crystal  space group  theory  mixing energy relative to RbCdIrCl$_{6}$ and KCdIrCl$_{6}$ in the P312 structure [meV atom⁻¹]
Ir$_{2}$Cd$_{2}$RbKCl$_{12}$  C2  r2SCAN  1.563